Simulation summary

1. aminated m-HfO2(001) with 3.8 bridging NH2/nm² and 3.8 bridging OH/nm², surface O atom (bonded to 2 Hf; accepting an H bond from O; 0.7 Å below the adsorbate-free surface's top heavy atom) beside reacted O3 (split into HO2 (with H from the slab, on Hf) and H2NO (with NH2 from the slab, with no bond to the surface)), coverage 0.95 × 10¹⁴ cm⁻²: r2SCAN+rVV10 (remark: the surface is metastable, as it has a lower form; other products may be lower) d_min(O–Hf) 1.99 Å, longest O-Hf bond distance 2.01 Å, H-to-acceptor distance in the hydrogen bond received from oxygen 1.59 Å